At the DFT-r2SCAN level, Sc2TiS4 in Cmmm, No. 65 shows a heat of formation of -2.03 eV/atom.